Calculated properties

compound  case  functional  remark  (0/-1) charge transition level above the VBM of 4H-SiC [eV]  0/-1 transition level below the CBM of 4H-SiC [eV]  Fermi level above the amorphous SiO2 VBM at which charge states 0 and -1 have equal formation energy [eV]  trap level (0/-1) below E_C of a-SiO2 [eV]
interstitial O defect in the near-interface region of a SiO2/4H-SiC(1-100) stack  depth of 0.1 Å in amorphous SiO2 from interface 2, 3 Si neighbor(s) in charge state +2, 2 Si neighbor(s) in charge state -2  DFT-HSE06  one site in one model; one charge is only metastable; its rebonding leaves an atom further out short of a bond; this method missed its lab check  3.42  -0.28  5.91  1.56